{"formula": "Zn₂Zr₅C₃", "sg": "R3̄m", "xc": "optB86b-vdW", "DOS within ~0.2 eV of EF [states/eV per atom]": 0.627}
{"formula": "Zr2WRu3Si3", "sg": "Amm2", "xc": "r2SCAN", "a [Å]": 3.734, "cell parameter along the b axis [Å]": 10.97, "c [Å]": 6.670, "volumetric mass density [g/cc]": 9.159, "mean nearest-neighbour distance [Å]": 2.528}
{"formula": "Al₂CoLu", "sg": "Cmcm", "xc": "PBEsol", "remark": "without LO-TO splitting", "highest optical phonon frequency at Γ [cm-1]": 352}
{"formula": "RuPd5", "sg": "C2/m", "xc": "SOGGA", "DOS within ~0.2 eV of EF [states/eV per atom]": 1.580}
{"formula": "Zn₂Hg₃Mg₂Se₇", "sg": "R3m", "xc": "SevenNet-0 (machine-learned potential)", "volume per atom [Å³ per atom]": 27.6}
{"formula": "CuCo₆Ti₅", "sg": "Immm", "case": "uniaxially strained by -3% along [001]", "xc": "EAM (force field)", "remark": "doubtful: it relaxed to a cell whose proportions differ from the given one's by over 8%", "E(ε) − E(0) [meV atom⁻¹]": 2.329, "axial stress under uniaxial loading (tensile positive) [GPa]": -1.769}
{"formula": "CrCoRbF₆", "sg": "P312", "xc": "PET-OMat-S (machine-learned potential)", "arithmetic mean of the Voigt and Reuss shear moduli [GPa]": 15.10, "aggregate Young's modulus Y (VRH) [GPa]": 39.59, "elastic constant C11 [GPa]": 71.44, "elastic constant C12 [GPa]": 35.83, "elastic constant C13 [GPa]": 20.23, "elastic constant C33 [GPa]": 39.50}
{"formula": "Ag₃CrTe₄", "sg": "Ima2", "xc": "PET-OMat-S (machine-learned potential)", "incompressibility [GPa]": 18}
{"formula": "FeTaScGe₂", "sg": "C2/m", "xc": "r2SCAN", "volumetric mass density [g/cc]": 9.057, "mean nearest-neighbour distance [Å]": 2.449, "a [Å]": 9.604, "cell parameter along the b axis [Å]": 3.987, "c [Å]": 9.292, "lattice angle β of the conventional cell [°]": 118.3}
{"formula": "AuCuCs₂C₄", "sg": "P4/mmm", "xc": "r²SCAN+D3(BJ)", "E_f [eV per atom]": 0.19}
{"formula": "Hg3ZnSTe3", "sg": "R3m", "xc": "PBEsol", "volume per atom [Å³ per atom]": 30.6}
{"formula": "Ag2InSbSe4", "sg": "F222", "xc": "PBEsol", "DOS within ~0.4 eV of EF [states/eV per atom]": 0.288}
{"formula": "copper(II) hexafluorozirconate", "sg": "P3̄", "xc": "AM05", "remark": "doubtful: it includes the strain energy of another functional's geometry", "energy difference ΔE with respect to the R3̄ ordered configuration [meV atom⁻¹]": 51.16}
{"formula": "PtSrBa", "sg": "P4/nmm", "xc": "LDA", "DOS within ~0.2 eV of EF [states/eV per atom]": 0.646}
{"formula": "InB₂NAsP", "sg": "Pm", "xc": "PBEsol", "remark": "doubtful: the gap is so narrow that the bands may be crossed or inverted", "calculated bandgap [eV]": 0.08}
{"formula": "Li₂SrSe₂", "sg": "C2/c", "xc": "WC", "hole eff. mass (directional harmonic avg.) [m₀]": 0.518}
{"formula": "Mg2TiO4", "sg": "Imma", "case": "-2.4% biaxial strain in the (010) plane", "xc": "HSE06", "a [Å]": 5.731, "cell parameter along the b axis [Å]": 12.24, "c [Å]": 8.246, "volumetric mass density [g/cc]": 3.686, "mean nearest-neighbour distance [Å]": 1.883, "minimum first-shell coordination distance d_min of Ti [Å]": 1.789, "measured": "unstrained Mg2TiO4 (cubic, Fd-3m): density 3520 kg/m³, or 3.52 g/cm³"}
{"formula": "MnCoFe", "sg": "Pnma", "case": "under uniaxial strain of +2% in the [010] direction, other dimensions fixed", "xc": "MEAM (force field)", "E(ε) − E(0) [meV atom⁻¹]": 4.141, "axial stress under uniaxial loading (tensile positive) [GPa]": 5.546}
{"formula": "ordered Cs₁.₅Li₁.₅As", "sg": "R3̄m", "xc": "DD-r²SCANH", "calculated Eg^dir [eV]": 2.605}
{"formula": "Pd7Sn3", "sg": "C2/m", "case": "+1% biaxial strain in the (001) plane", "xc": "HSE06", "calculated bandgap [eV]": 0.00}
{"formula": "RuCo₂IrSi₄", "sg": "Pmmm", "case": "15 GPa", "xc": "HSE06", "DOS within ~0.2 eV of EF [states/eV per atom]": 0.193}
{"formula": "ordered In₀.₆₂₅Al₀.₁₂₅Ga₀.₂₅P₀.₁₂₅As₀.₈₇₅", "sg": "Pm", "case": "-4.5% equibiaxial strain in (100)", "xc": "GW (G0W0@HSE06)", "calculated Eg^dir [eV]": 0.864}
{"formula": "Ni2AgCu5", "sg": "C2/m", "case": "+1% biaxial strain in the (010) plane", "xc": "PET-OMat-S (machine-learned potential)", "E(ε) − E(0) [meV atom⁻¹]": 1.860, "avg. in-plane stress (+ = tension) [GPa]": 2.408}
{"formula": "NiSrBr₆", "sg": "R3̄", "xc": "SCAN+rVV10", "electron band mass [m₀]": 1.58}
{"formula": "Zn₄AgCu₃Hf₄Mg₄", "sg": "P4̄3m", "xc": "r2SCAN", "volume per atom [Å³ per atom]": 16.7}
{"formula": "ZnAuCa", "sg": "Pnma", "xc": "HSE06", "volume per atom [Å³ per atom]": 21.8}
{"formula": "Zr₂HfS₂Te₃Se", "sg": "P1", "xc": "rVV10", "volume per atom [Å³ per atom]": 27.9}
{"formula": "BSiAsN4", "sg": "R3", "xc": "HSE03", "calculated bandgap [eV]": 5.14}
{"formula": "Tl4CdHgSi2Se8", "sg": "P-42m", "xc": "HSE06", "remark": "doubtful: it includes the strain energy of another functional's geometry", "E_f [eV per atom]": -0.53}
{"formula": "silver bismuth sulfide", "sg": "R3̄m", "xc": "r2SCAN", "E_f [eV per atom]": -0.31, "measured": "AgBiS2 (phase not stated): formation enthalpy -118.6 kJ/mol, or -0.3073 eV/atom (298 K, EMF)"}
{"formula": "Sc5Cu4Al", "sg": "P4/mmm", "xc": "r2SCAN", "a [Å]": 3.241, "c [Å]": 16.62, "volumetric mass density [g/cc]": 4.812, "mean nearest-neighbour distance [Å]": 2.807, "minimum first-shell coordination distance d_min of Cu [Å]": 2.777, "longest Cu–X distance (X = first-shell neighbor) [Å]": 2.828}
{"formula": "AlIn₂Sb₃", "sg": "Cmcm", "xc": "LDA+SOC", "DOS within ~0.4 eV of EF [states/eV per atom]": 0.429}